- Ag2MgSiS4 (I-4, No. 82): hybrid DFT (HSE06) calculated energy band gap 2.9 eV
- MnIrO4 (I41md, No. 109): DFT (r2SCAN) volume 10 Å³ per atom
- RbAlI3 (P21/c): the study of doping limits (r²SCAN+rVV10, against HSE06's band edges) n-type Fermi-level pinning position below the conduction band edge 1.59 eV, p-type pinning energy relative to the VBM 0.49 eV
- La8Ir24AuGa15 (Cmm2, No. 35): DFT (r2SCAN) calculated energy band gap 0.0 eV